First-principles data

Within harmonic transition-state theory on RPBE//rev-vdW-DF2, the reaction Al(CH3)3* → Al(CH3)2* + CH3* on Mo(321) precovered with 6.3 Br per nm² (1.11 nm² cell) (remark: may be too fast, as any rise to the separated fragments isn't counted) is found to have a log10 of the reactive uptake coefficient at 300 °C, excluding site blocking by the layer of -20.0.
*RuCl4 → *RuCl3 + *Cl on Ru(0001) predosed with boron to 23.6 atoms nm⁻² (supercell area of 1.02 nm²) was studied in harmonic transition-state theory on rev-vdW-DF2 (remark: this method missed its lab check on clean surfaces' barriers; the layer has a lower arrangement that the search missed; the barrier may be far too high, as the path may not begin at the reactant's lowest pose; the layer rearranges into a higher form than its reference, and a lower one may exist; the search may have missed a lower arrangement of the layer; may be too fast, as any rise to the separated fragments isn't counted), where its log10 of the reaction probability per incident gas molecule at 300 °C equals 0.0.
the surface reaction IrCl(CO)$_{3}$_ads → Ir(CO)$_{3}$_ads + Cl_ads on Ir(111) with 15.5 × 10¹⁴ cm⁻² of preadsorbed Zn (cell cross-section 1.03 nm^2) was studied in harmonic transition-state theory on optB88-vdW//rev-vdW-DF2 (remark: the same calculation in rev-vdW-DF2 missed its lab check on clean surfaces' barriers; DFT didn't follow the whole path; may be too fast, as any rise to the separated fragments isn't counted), where its log10 of the reaction probability per incident gas molecule at 300 °C equals 0.0.
Rh(Me-amd)(CO)$_{2}$* -> Rh(CH$_{3}$NC(CH$_{3}$)NCH$_{2}$)(CO)$_{2}$* + H* on Rh(111) with 5.1×10¹⁴ C$_{2}$H$_{5}$ cm⁻² preadsorbed (1.57 nm² cell, Me-amd: N,N'-dimethylacetamidinate) was studied in harmonic transition-state theory on optB88-vdW//rev-vdW-DF2 (remark: the same calculation in rev-vdW-DF2 missed its lab check on clean surfaces' barriers; any barrier to entering the layer is left out; may be too fast, as any rise to the separated fragments isn't counted), where its log10 of the reactive uptake coefficient at 300 °C, excluding site blocking by the layer equals -4.3.
Within harmonic transition-state theory on rev-vdW-DF2, SiH$_{3}$N(CH$_{3}$)$_{2}$* → N(CH$_{3}$)$_{2}$* + SiH$_{3}$* on the (100) face of CoSi, Co/Si-terminated, with 2.6 acac nm⁻² preadsorbed (1.56 nm² cell, acac: acetylacetonate) (remark: this method missed its lab check on clean surfaces' barriers; only an estimate, as no saddle converged; may be too fast, as any rise to the separated fragments isn't counted) is found to have a log10 of the reactive uptake coefficient at 300 °C, excluding site blocking by the layer of -15.6.